Calculations on I4/mcm W5Si3(110) on Pm-3m LuPd(110) with r2SCAN+rVV10 yield a work of separation (WoS) of 3.25 J m⁻², a minimum atom–atom distance between film and substrate of 2.71 angstrom and a contact potential across the interface of 1.23 eV.

Calculations on Mo$_3$Te$_4$ (10$\bar{1}$1) on a NdNbO$_4$ (110) substrate with r2SCAN+rVV10 (remark: this method failed a lab check: work of separation) yield a work of separation (WoS) of 0.584 J m⁻².

With r2SCAN+rVV10, we obtain for GaP (110) on a CaF$_2$ (110) substrate a work of separation (WoS) of 0.802 J m⁻², a minimum atom–atom distance between film and substrate of 2.03 angstrom and a potential step due to the interface dipole of 2.78 eV.

Calculations on cubic CdSe (110) on a SrBi$_2$O$_4$ (100) substrate, lattice match 2 with r2SCAN+rVV10 yield a work of separation (WoS) of 0.290 J m⁻², a minimum atom–atom distance between film and substrate of 2.26 angstrom and a potential step due to the interface dipole of 1.18 eV.

With r2SCAN+rVV10, we obtain for Pt (110) on a Ti$_2$N (111) substrate, lattice match 3 a work of separation (WoS) of 5.62 J m⁻², a minimum atom–atom distance between film and substrate of 2.21 angstrom and a contact potential across the interface of 1.07 eV.

Calculations on Pm-3m LaMg(110) on P63/mmc Hf(0001), fit 4 with r2SCAN+rVV10 yield a work of separation (WoS) of 2.56 J m⁻², a minimum atom–atom distance between film and substrate of 2.98 angstrom and a contact potential across the interface of -1.23 eV.

With r2SCAN+rVV10, we obtain for hexagonal C (0001) on a MgPdF$_6$ (21$\bar{3}$$\bar{2}$) substrate, lattice match 2 (remark: this method failed a lab check: work of separation) a work of separation (WoS) of 0.346 J m⁻².

Calculations on Pm-3m HoTl(110) on Fm-3m KBr(110) with r2SCAN+rVV10 (remark: this method failed a lab check: work of separation) yield a work of separation (WoS) of 0.550 J m⁻².

With r2SCAN+rVV10, we obtain for Sc$_5$Si$_3$ (10$\bar{1}$0) on an YMg (100) substrate a work of separation (WoS) of 2.23 J m⁻², a minimum atom–atom distance between film and substrate of 2.81 angstrom and a contact potential across the interface of 0.318 eV.

Calculations on Pt$_3$Ge$_2$ (100) on an Au (111) substrate with r2SCAN+rVV10 yield a work of separation (WoS) of 2.55 J m⁻², a minimum atom–atom distance between film and substrate of 2.67 angstrom and a contact potential across the interface of -0.173 eV.

Calculations on TiSe (10$\bar{1}$0) on a ScB$_{12}$ (100) substrate with r2SCAN+rVV10 yield a work of separation (WoS) of 1.98 J m⁻², a minimum atom–atom distance between film and substrate of 2.03 angstrom and a contact potential across the interface of -1.08 eV.

Calculations on Mg$_2$Ge (111) on an InGaZnO$_4$ (11$\bar{2}$0) substrate with r2SCAN+rVV10 yield a work of separation (WoS) of 1.78 J m⁻², a minimum atom–atom distance between film and substrate of 1.95 angstrom and a potential step due to the interface dipole of -1.10 eV.

With r2SCAN+rVV10, we obtain for Fm-3m LaS(100) on Cmcm La3TaO7(001) (remark: this method failed a lab check: work of separation) a work of separation (WoS) of 0.984 J m⁻².

Calculations on Im-3m K(111) on P63/mmc BN(0001) with r2SCAN+rVV10 (remark: this method failed a lab check: work of separation) yield a work of separation (WoS) of 0.142 J m⁻².

With r2SCAN+rVV10, we obtain for I-4 BPO4(100) on I-42d CuAlSe2(110) a work of separation (WoS) of 0.272 J m⁻², a minimum atom–atom distance between film and substrate of 1.86 angstrom and a potential step due to the interface dipole of -0.551 eV.

With r2SCAN+rVV10, we obtain for P63/mmc K3Bi(0001) on F-43m InP(110) a work of separation (WoS) of 0.403 J m⁻², a minimum atom–atom distance between film and substrate of 2.92 angstrom and a potential step due to the interface dipole of -2.07 eV.